First-principles data

When a surface Ru atom (bonded to 9 Ru, and to C of the adsorbate; 1.1 Å below the adsorbate-free surface's top heavy atom) beside the adsorbed product of the step Ru(dmbd)(CO)3 → Ru(dmbd)(CO)2* + CO* (dmbd = 2,3-dimethylbutadiene) on Ru(0001), with a quarter layer of O in hcp hollows (2×2) (coverage 0.99 per nm²) is calculated with PBEsol ΔSCF on r²SCAN+rVV10 geometries (remark: its lab check passed, but had no case like this; the product may have lower forms), the Ru 3d5/2 BE (vs. EF, one-point calibration to experiment) is 279.80 eV and the Ru 3d5/2 chemical shift referenced to the substrate's own Ru 3d5/2 line is -0.19 eV.